| Formula | Space group | System | Functional | Remark | Initial-state B 1s binding-energy shift from the perfect crystal (mean over 2 atoms 2.1 Å from the defect's centre) [eV] | Initial-state B 1s binding-energy shift from the perfect crystal (mean over 2 atoms 2.6 Å from the defect's centre) [eV] | Initial-state B 1s binding-energy shift from the perfect crystal (one atom 2.8 Å from the defect's centre) [eV] | Initial-state B 1s binding-energy shift from the perfect crystal (mean over 2 atoms 3.0 Å from the defect's centre) [eV] | Initial-state B 1s binding-energy shift from the perfect crystal (mean over 2 atoms 4.4 Å from the defect's centre) [eV] |
|---|---|---|---|---|---|---|---|---|---|
| h-BN | P6_3/mmc | oxygen on the nitrogen site adjacent to aluminum on the boron site (O_{N}–Al_{B}), at the measured lattice, charge -1 | r2SCAN | such values missed their lab check, which had only other elements | 0.59 | -0.90 | -2.16 | -1.03 | -1.12 |